Calculations on the band of the antisymmetric C-H stretch of CH3 bonded to N (mixed with the antisymmetric C-H stretch of CH3 bonded to C; the higher in wavenumber of 2 such; 2 modes per cell) at the reacting site before the step (O)2Hf(NEtMe)2* + H2O → (O)2Hf(NEtMe)(OH)* + HNEtMe (earlier: Hf(NEtMe)4 binds at O-H and loses NEtMe as HNEtMe, then the grafted group loses NEtMe as HNEtMe to another O-H) on amorphous SiO₂ slab bearing 4.1 OH per square nanometer of surface (1.5 nm² cell) with GGA-PBEsol (remark: not checked against measurements; one small patch, and a learned potential made the glass) yield an integrated IR absorption intensity per cell, polarised along the surface normal of 2.4 km/mol. With GGA-PBEsol, we obtain for the band of the Si-N stretch of NH2 bonded to Si (mixed with the motion of the slab's own bonds; rock of NH2 bonded to Si; 7 modes per cell) at the reacting site after the step N-MoF5* + N2H4 → N-MoF4(NHNH2)* + HF (earlier: MoF6 binds at N-H and loses F as HF; one surface proton had also moved) on (0001)-oriented β-Si₃N₄ with 6.0 NH₂ and 6.0 NH surface species per nm² (1.5 nm² cell) (remark: not checked against measurements; the product may have lower forms) an integrated IR absorption intensity per cell, polarised along the surface normal of 110 km/mol. With GGA-PBEsol, we obtain for the band of the Si-Cl stretch of Cl bonded to Si (one mode per cell) at the reacting site after the step SiMe3Cl → SiMe3* + Cl* on clean Si(100)-p(2×2) with buckled dimers (1.2 nm² cell) (remark: not checked against measurements; the product may have lower forms) an integrated IR absorption intensity per cell, polarised along the surface normal of 12 km/mol. Calculations on the band of the umbrella of CH3 bonded to Si (one mode per cell) at the reacting site before the step Cl* + SiMe3* → SiMe3Cl (earlier: SiMe3Cl dissociates at its bond to Cl) on clean Ru(0001) surface (1.0 nm² cell) with GGA-PBEsol (remark: not checked against measurements) yield an integrated IR absorption intensity per cell, polarised along the surface normal of 1.9 km/mol. With GGA-PBEsol, we obtain for the band of the Hf-O stretch of O bonded to Ge and Hf (mixed with the motion of the slab's own bonds; Ge-O stretch of O bonded to Ge and Hf; 2 modes per cell) at the reacting site after the step O-H* + Hf(NEtMe)4 → O-Hf(NEtMe)3* + HNEtMe on fully passivated Ge(100)-2×1 with one OH on each dimer atom along one side of the row and one H on each along the other (1.3 nm² cell) (remark: not checked against measurements; the product may have lower forms; rough, from few k-points) a per-cell infrared absorption intensity summed over x and y in the surface plane of 19 km/mol. With rev-vdW-DF2, we obtain for the band of the bend of OH bonded to In and Zn (mixed with the Ga-O stretch of O bonded to Ga and Si; the lower in wavenumber of 2 such; one mode per cell) at the reacting site after the step O-H* + O-SiH2(NEt2)* → (O)2SiH2* + HNEt2 (earlier: SiH2(NEt2)2 binds at O-H and loses NEt2 as HNEt2) on amorphous InGaZnO4 with 6.9 OH per nm² (1.2 nm² cell) (remark: not checked against measurements; one small patch, and a learned potential made the glass; the product may have lower forms; less sure, as it couples to atoms that were held) an integrated IR absorption intensity per cell, polarised along the surface normal of 17 km/mol.